Within DFT (r2SCAN), arsenopyrite-type cobalt diantimonide is found to have a shear modulus of 72 GPa and a Young's modulus of 177 GPa.

monoclinic CuMnP$_2$S$_6$ (space group C2) was studied in r2SCAN+rVV10, where its shear modulus equals 18 GPa and its Young's modulus equals 46 GPa.

Within DFT (r2SCAN), NbZnAl2 (space group P4/mmm) is found to have a shear modulus of 87 GPa and a Young's modulus of 215 GPa.

Within DFT (r2SCAN), TaNbN2 (space group Pmm2) is found to have a shear modulus of 245 GPa and a Young's modulus of 594 GPa.

Within DFT (r2SCAN), tetragonal ordered In$_{0.5}$Ga$_{0.5}$N (space group P$\bar{4}$) is found to have a shear modulus of 77 GPa and a Young's modulus of 200 GPa.

Within DFT (r2SCAN), tetragonal CsTi$_2$Ir$_8$Sb$_2$ (space group P4/mmm) is found to have a shear modulus of 66 GPa and a Young's modulus of 159 GPa.

tetragonal YGe (space group I4$_1$/amd) was studied in DFT (r2SCAN), where its shear modulus equals 32 GPa and its Young's modulus equals 86 GPa.

Within DFT (r2SCAN), TiSbTe (space group Immm) is found to have a shear modulus of 53 GPa and a Young's modulus of 130 GPa.

Within DFT (r2SCAN), rhombohedral ScTiC (space group R$\bar{3}$m) is found to have a shear modulus of 71 GPa and a Young's modulus of 175 GPa.

half-Heusler ZrNiGe (space group F$\bar{4}$3m) was studied in DFT (r2SCAN), where its shear modulus equals 88 GPa and its Young's modulus equals 221 GPa.

ilmenite NaSbO3 (space group R-3) was studied in r2SCAN+rVV10, where its shear modulus equals 44 GPa and its Young's modulus equals 113 GPa.

Within DFT (r2SCAN), hexagonal YAlO$_3$ (yttrium orthoaluminate) (space group P6$_3$cm) is found to have a shear modulus of 93 GPa and a Young's modulus of 238 GPa.

cubic Mg$_3$TiNi$_2$ (space group Fd$\bar{3}$m) was studied in DFT (r2SCAN), where its shear modulus equals 53 GPa and its Young's modulus equals 132 GPa.

Within r2SCAN+U, tetragonal Sr$_6$Mn$_2$Fe$_2$O$_{13}$ (space group P4/mmm) is found to have a shear modulus of 76 GPa and a Young's modulus of 192 GPa.

Within DFT (r2SCAN), triclinic Sr$_4$HfIr$_2$TaO$_{12}$ (space group P$\bar{1}$) is found to have a shear modulus of 72 GPa and a Young's modulus of 191 GPa.

NiAs-type PtSn (space group P63/mmc) was studied in DFT-PBEsol, where its shear modulus equals 47 GPa and its Young's modulus equals 128 GPa.

orthorhombic Ni$_4$IrN (space group Cmmm) was studied in DFT (r2SCAN), where its shear modulus equals 72 GPa and its Young's modulus equals 195 GPa.

triclinic TcSn$_{15}$Ge$_{31}$Si$_{16}$S (space group P1) was studied in DFT (r2SCAN), where its shear modulus equals 44 GPa and its Young's modulus equals 108 GPa.

HfNb2Al2C2 (space group P-3m1) was studied in DFT (r2SCAN), where its shear modulus equals 67 GPa and its Young's modulus equals 177 GPa.

hexagonal Ti$_2$Fe$_3$Si (space group P6$_3$/mmc) was studied in DFT (r2SCAN), where its shear modulus equals 112 GPa and its Young's modulus equals 274 GPa.

orthorhombic Ta$_2$BN (space group Cmcm) was studied in DFT (r2SCAN), where its shear modulus equals 197 GPa and its Young's modulus equals 491 GPa.

Within DFT (r2SCAN), Li2Ta3N4 (space group P63/mmc) is found to have a shear modulus of 170 GPa and a Young's modulus of 399 GPa.

orthorhombic RbReO$_4$ (rubidium perrhenate) (space group Pbcn) was studied in r2SCAN+rVV10, where its shear modulus equals 8 GPa and its Young's modulus equals 21 GPa.

MgIn₃₀TcSe₄₀S₈ (space group P1, triclinic) was studied in r2SCAN+rVV10, where its shear modulus equals 21 GPa and its Young's modulus equals 55 GPa.

Within DFT (r2SCAN), Rb2Mg7Mo12O32 (space group P3m1) is found to have a shear modulus of 62 GPa and a Young's modulus of 161 GPa.

Within r2SCAN+rVV10, rhombohedral BaGe$_6$ (space group R$\bar{3}$m) is found to have a shear modulus of 42 GPa and a Young's modulus of 102 GPa.

hexagonal ZrZn$_3$ (space group P6$_3$/mmc) was studied in DFT (r2SCAN), where its shear modulus equals 43 GPa and its Young's modulus equals 114 GPa.

Within DFT (r2SCAN), rhombohedral Sc$_4$Ti$_3$ReN$_8$ (space group R$\bar{3}$m) is found to have a shear modulus of 181 GPa and a Young's modulus of 442 GPa.

tetragonal Ni$_4$H$_3$ (space group I4/mmm) was studied in DFT (r2SCAN), where its shear modulus equals 80 GPa and its Young's modulus equals 214 GPa.

Within DFT (r2SCAN), NaSrPaZrO6 (space group Pc) is found to have a shear modulus of 67 GPa and a Young's modulus of 169 GPa.

hexagonal Nb$_2$PS$_2$ (space group P6$_3$/mmc) was studied in r2SCAN+rVV10, where its shear modulus equals 44 GPa and its Young's modulus equals 111 GPa.

cubic Os$_2$TiSi (space group Fm$\bar{3}$m) was studied in DFT (r2SCAN), where its shear modulus equals 156 GPa and its Young's modulus equals 400 GPa.